Computed values

The point defect Va_{Al}^0 (site 3 of 4) in InAl2PAs2 (space group P3m1) (48-atom supercell, elemental reference states) was studied in rev-vdW-DF2 (remark: doubtful: it includes the strain energy of another functional's geometry), where its defect formation energy equals 4.15 eV.
Within PET-OMat-S (machine-learned potential), the point defect Va_{Te}^0 (next to 2 Hg and 2 Zn) in HgZnSeTe (space group Pm) (24-atom supercell, elemental reference states) is found to have a defect formation energy of 1.47 eV.
Within DFT-PBEsol, a neutral Ba vacancy (16-fold site) in Ba5Al6 (space group P-6m2) (33-atom cell, Al-rich) is found to have a defect formation energy of 1.11 eV.
A neutral Al-on-Sc antisite (next to 4 Ag and 4 Al) in Sc4AgAl3 (space group Pmmm) (32-atom cell, from the pure elements) was studied in DFT-r2SCAN, where its defect formation energy equals 0.67 eV.
The point defect Ta_{Sn}^0 (site 2 of 2) in Ta2Sn2S7Se (space group P3m1) (48-atom supercell, elemental reference states) was studied in DFT (LDA) (remark: doubtful: it includes the strain energy of another functional's geometry), where its defect formation energy equals -1.35 eV.
A neutral Si vacancy (site 2 of 2) in MgBeSi2As4 (space group I-4) (64-atom cell, from the pure elements) was studied in PET-OMat-S+D3(BJ) (machine-learned potential), where its defect formation energy equals 3.16 eV.
Within DFT-r2SCAN, a neutral He interstitial in PdNiGe (space group P4/nmm) (24-atom cell, from the pure elements) is found to have a defect formation energy of 3.31 eV.
The point defect Va_{Au}^0 in Ni4AuAl3 intermetallic (space group P4/mmm) (32-atom supercell, elemental reference states) was studied in MACE-MPA-0 (machine-learned potential), where its defect formation energy equals 1.64 eV.